First-principles data

Compound; System; Functional; Remark; Energy relative to the rutile phase [meV per formula unit]
α-PbO2-type TiO2 with 1 Ca and 2 Ta both substituting for Ti per 16 formula units; lowest-energy configuration found, zero stress; r²SCAN+rVV10; "this method missed its lab check; the rutile cell can't hold a distortion that may lower it; these methods wrongly put other TiO2 phases below rutile; the α-PbO2-type cell's phonons weren't tested"; -42.4
TiO2 in the α-PbO2 structure with 1 Ti replaced by Zn and 1 oxygen vacancy in a cell of 8 formula units; lowest-energy configuration found, zero stress; HSE06 on r²SCAN+rVV10 geometries; "the same calculation in r2SCAN+rVV10 missed its lab check; these methods wrongly put other TiO2 phases below rutile; the α-PbO2-type cell's phonons weren't tested"; 11.3
brookite TiO2 supercell of 8 formula units with 2 Ti replaced by Gd and 1 O removed; lowest-energy configuration found, zero stress; r²SCAN+rVV10; "this method missed its lab check; the brookite cell is partly reconstructed; these methods wrongly put other TiO2 phases below rutile; the brookite cell's phonons weren't tested"; -186.1